DFT results

r2SCAN gives Ir7Yb4As6 in No. 229 an elastic shear modulus of 70 GPa and an elastic modulus (E) of 183 GPa.
r2SCAN gives Mo14KSe4 in No. 123 a magnetic moment of 0.00 μB/atom.
HSE06 predicts that Ti2Al9RbO18 in No. 164 has a calculated VBM–CBM gap of 6.02 eV.
r²SCAN+rVV10 gives VO10N3 in No. 14 a bulk modulus B of 14 GPa.
r2SCAN predicts that MnNi8Zn3N3 in P4/mmm has a formation enthalpy of -0.20 eV atom⁻¹.
r²SCAN+rVV10 predicts that AlPoAt in No. 62 has an average volume per atom of 38.5 A^3/atom.
HSE06 predicts that In2Ba2Si3O10S in No. 29 has a calculated VBM–CBM gap of 4.45 eV. When In2Ba2Si3O10S (orthorhombic) is measured, the band gap is 4.64 eV.
HSE06 predicts that ReTe2 in P-1 has a calculated E_g^dir of 1.26 eV and a calculated band gap with SOC of 0.82 eV.
r²SCAN+D4 predicts that a (0001)-oriented 3R-tungsten(IV) sulfide surface in No. 160 has a surface energy σ of 0.17 J/m^2.
optB86b-vdW gives zinc hexathiohypodiphosphate (Zn2P2S6) in No. 148 a formation enthalpy of -0.45 eV atom⁻¹.
r2SCAN gives Ac3Si6N11 in No. 113 a density ρ of 6.35 g/cm^3, a signed distance to the hull of all other phases (positive above) of 6 meV per atom and an atomization energy per atom of 6.04 eV atom⁻¹.
r2SCAN gives TaGaF6 in No. 148 an elastic shear modulus of 8 GPa and an elastic modulus (E) of 22 GPa.
r2SCAN gives SrLa2O3S in R3m a self-trapped hole (STH) binding energy of 0.16 eV and a self-trapped hole level depth of 1.17 eV.
HSE06 predicts that TlLiO2 in No. 141 has a calculated VBM–CBM gap of 1.26 eV.
r²SCAN+U+rVV10 gives Na2CuS2O8 in No. 12 a formation enthalpy of -1.70 eV atom⁻¹.
r2SCAN predicts that a (001)-oriented Ni5La2P5 surface in No. 139 (no spin) has a surface energy σ of 0.70 J/m^2.